Simulation summary

| Formula | Symmetry | Theory | Magnetic moment [μB/atom] |
|---|---|---|---|
| CdPdRh2O6 | Cmmm | r2SCAN meta-GGA | 0.2 |
| HgPtAsO6 | P-31c | r2SCAN meta-GGA | 0.1 |
| Rb2KPuF6 | P2_1/c | r2SCAN meta-GGA | 0.5 |
| TaCoRhIr | Pmmm | r2SCAN meta-GGA | 0.0 |